Calculated properties

H-terminated Si(111) (one H per surface Si) after addition of 3.5 HCl per nm², recoil ejection of Cl from the surface, Cl knocked outward at 0° to the surface normal, no atom higher, 1 Cl-Si bond to the substrate, 1.15 nm² supercell at 0 K by r2SCAN meta-GGA -> Cl–Si bond length to the surface before the recoil 2.04 Å, Bader partial charge on the recoil chlorine atom before it is kicked -0.73 e
glassy Ga2O3, Ga atom (bonded to 5 O; 2.58 Å from the defect) at interstitial H (charge -1; as H on metal; nearest metals Ga at 1.5 Å, Ga at 2.6 Å, Ga at 2.6 Å, Ga at 2.7 Å and Ga at 3.4 Å) by r2SCAN meta-GGA (remark: such values missed their lab check; a learned potential made the glass; usually not the lowest form at this charge) -> ⁷¹Ga C_Q 18.7 MHz, quadrupolar asymmetry parameter ηQ 0.13